α-aluminum oxide, N diffusing interstitially, path: the lowest for long-range travel, charge +3 by DFT (r2SCAN) (remark: depends on the cell's size; a rival form or path lies close; not checked against measurements) → energy barrier to migration with the cell volume changed hydrostatically by -1.5% 3.064 eV, energy barrier to migration with the cell volume changed hydrostatically by +1.5% 2.823 eV, diffusion barrier at +2% equibiaxial strain in the (001) plane 2.205 eV, lowest migration barrier over all orientations with uniaxial stress along [100] giving -1% strain 2.972 eV, lowest migration barrier over all orientations with uniaxial stress along [100] giving +1% strain 2.755 eV